Simulation summary

Task: estimate the r2SCAN+rVV10 result for a free-standing (011) film of 12 cation layers cut from polar orthorhombic (Pca21) Hf0.5Zr0.5O2 (polar axis c, Hf and Zr in alternate planes, with 1 × (OH⁻ added on the positive face and H⁺ added on the negative face) per 37 Å² cell) (remark: not checked against measurements; rough, as the bare film leaves this phase).
Answer: H2O adsorption energy per pair of charges placed on the faces, relative to the clean slab (negative if exothermic) -1.928 eV

Q: What does PBEsol on r2SCAN+rVV10 geometries give for free-standing HfO2(111) (rhombohedral R3 parent phase, thickness of 5 cation layers) (indexed on a 5.1 × 5.1 × 5.1 Å cell, with 1 × (OH⁻ added on the positive face and H⁺ added on the negative face) per 44 Å² cell, faces named by its polarization as cut) (remark: not checked against measurements; the film left that phase as it relaxed, and what it became depends on the search; rough, as the bare film leaves this phase)?
A: The H2O adsorption energy per pair of charges placed on the faces, relative to the clean slab (negative if exothermic) is -2.244 eV.

Q: What does r2SCAN+rVV10 give for a slab model of the orthorhombic Pca21 ZrO2 (011) surface (free-standing, 8 cation layers) (polar axis c, with 1 × (O added as a peroxide) on each face per 38 Å² cell, faces named by its polarization as cut) (remark: not checked against measurements; the film left that phase as it relaxed, and what it became depends on the search; rough, as the bare film leaves this phase)?
A: The ΔE per O added as peroxide (from bare film + O2, ΔE < 0 favourable) is 0.082 eV.